First-principles data

amorphous InGaZnO4 (cooled at 270 K/ps), Zn atom (bonded to 3 O; to 4 O without the defect; 1.74 Å from the defect) at an O vacancy (charge 0; the missing O was bonded to 2 In and 1 Zn; nearest metals Zn at 1.7 Å, In at 1.8 Å, In at 2.3 Å, Ga at 3.2 Å and Ga at 3.2 Å); LAK on r2SCAN geometries (remark: such values missed their lab check; a learned potential made the glass); ⁶⁷Zn NQCC (C_Q) 12.6 MHz